LAK on r2SCAN geometries gives a Ga atom (bonded to 4 O at 1.78 to 1.94 Å) in amorphous form of InGaZnO$_{4}$ (no defects, quench #1) (remark: such values missed their lab check; a learned potential made the glass) a ⁷¹Ga QCC (C_Q) of 24.5 MHz.
B3LYP-D4/C-PCM predicts that the first transition state in the aqueous cleavage of the Si-O bond of Si(OH)F2-OSiH3 (a cluster model of SiO2) by H2PO4⁻ (3 further explicit waters, etchant at 1 mol/L, associative path; at this point: Si-O forms) has a r(Si–O_leaving) of 1.620 Å, a magnitude of the unstable-mode frequency of 149 1/cm, a Si-O distance (forming bond) of 2.293 Å and a bond angle between the attacking and departing groups of 82 degrees.
RPBE//rev-vdW-DF2 predicts that the reaction IrH(PF3)4(g) + 23/3 NH3(g) → Ir(s) + 23/6 N2(g) + 4 PH3(g) + 12 HF(g) (remark: this method missed its lab check, putting depositions too far uphill) has a ΔE$_{rxn}$ (electronic) of 11.95 eV, a reaction free energy at 200 °C with each gas at 1 bar of 2.56 eV, a reaction free energy at 300 °C with each gas at 1 bar of 0.94 eV and a reaction free energy at 400 °C with each gas at 1 bar of -0.70 eV.
LAK on r2SCAN geometries predicts that an O atom (bonded to 3 In; 3.98 Å from the defect) at an O vacancy (charge +2; the missing O was bonded to 3 In and 1 Zn; nearest metals Zn at 2.1 Å, In at 2.5 Å, In at 2.8 Å, In at 2.9 Å and Zn at 3.2 Å) in amorphous In-Ga-Zn oxide (In:Ga:Zn = 5:1:3) (remark: such values missed their lab check; a learned potential made the glass; includes a lasting rearrangement of the glass) has a ¹⁷O C_Q of 4.31 MHz.
rev-vdW-DF2 on r2SCAN+rVV10 geometries gives one Ni adatom on free-standing graphene with an isolated C vacancy at a biaxial tensile strain of 2% (remark: the same calculation in r2SCAN+rVV10 missed its lab check) an E$_{bind}$ at the most favourable binding site, free-atom reference, positive when bound of 7.28 eV, an energy at the top of the pass-through barrier, relative to the atom far from the sheet of -5.75 eV, a ΔE$_{min}$ (ref. adatom on pristine sheet) of -5.56 eV and a relative energy of the pass-through transition state (zero: adatom on pristine sheet) of -4.03 eV.
r2SCAN+rVV10 predicts that the etch step (*O)2SiF2 + H2(g) → (*O)SiHF2 + *OH (H2 breaking the Si-O back bond) on SiO$_{2}$(0001) (α-quartz, 9.7 geminal SiOH/nm²) (simulation cell of 1.44 nm²) (remark: charges from the smooth valence density) has a transition-state Bader charge q of the reacting oxygen atom of -1.52 e and a transition-state Bader charge q of the reacting silicon atom of 3.23 e.
rev-vdW-DF2 predicts that CH3CCH adsorbed on Si-terminated C49-TiSi2(021) (axes a < c < b) (remark: this method missed its lab check) has an E$_{ads}$ (negative if bound) of -2.24 eV and a formation energy relative to CH$_{4}$(g) and H$_{2}$(g) of 2.60 eV.
r2SCAN with HSE06 band edges predicts that Ag on C's site in 4H-SiC (space group P63mc) (on the 2b site with 4 Si neighbours at a mean 1.88 Å) (remark: a lower state may be missing) has a ZPL position for hole capture by a center of charge +1 of 1.76 eV, a reorganisation energy λ for hole capture by a centre of charge +1 of 0.25 eV, a ⟨ħω⟩ (h⁺ capture, initial q = +1) of 74 meV, a classical nonradiative hole-trapping barrier (defect charge +1 before capture) of 2.28 eV and an emission linewidth at room temperature for hole capture by the +1 charge state of 0.34 eV.
transition-state theory on ωB97M(2)//PBE0-D3(BJ) gives the gas-phase reaction Pt(MeCp)Me3 + SiH4 → Pt(MeCp)HMe2 + SiH3Me (remark: not checked against measurements; oxidative addition wasn't searched) a base-10 logarithm of the per-molecule reaction rate in s⁻¹ at 200 °C and p(co-reactant) = 100 Pa of -18.4, a base-10 logarithm of the per-molecule reaction rate in s⁻¹ at 300 °C and p(co-reactant) = 100 Pa of -14.9 and a base-10 logarithm of the per-molecule reaction rate in s⁻¹ at 400 °C and p(co-reactant) = 100 Pa of -12.4.
HISS gives H interstitial in amorphous In-Ga-Zn-O (In:Ga:Zn = 1:3:2) (averaged across sites) (remark: a learned potential made the glass; leaves out levels buried in the valence band, so may be too shallow) an occupied H single-particle level referenced to the conduction band edge, charge -1 of -3.09 eV.
LDA predicts that polar o-ZrO$_{2}$ with 6.25% of the cations replaced by Ce ((111) film, +3% biaxial strain, one Zr$_{30}$Ce$_{2}$O$_{64}$ SQS, lowest-barrier unconstrained switching path found, 32 f.u.) (remark: not checked against measurements; its saddle is one of uniform reversal) has a switching barrier E$_{b}$ of 1.8 meV per formula unit.
ωB97M-V//PBE0-D3(BJ) gives the gas-phase reaction Rh(thd)3 + H2 → RhH(thd)2 + Hthd (thd: 2,2,6,6-tetramethyl-3,5-heptanedionato) (remark: not checked against measurements; oxidative addition wasn't searched) a single-step enthalpy of the transition state relative to separated reactants at 298 K of 154.8 kJ/mol, a single-step activation free energy from separated reactants at 298 K and 1 bar of 184 kJ/mol, a single-step activation free energy from separated reactants at 500 K and 1 bar of 205 kJ/mol and a single-step activation free energy from separated reactants at 700 K and 1 bar of 226 kJ/mol.